{"formula": "tetragonal GaPd2MgSr", "sg": "I-4m2, no. 119", "case": "neutral antisite palladium on the gallium sublattice (Pd_Ga), 25-atom cell", "xc": "PBEsol", "electronic density of states near the Fermi level (within about 0.4 eV) [states/eV per atom]": 0.427}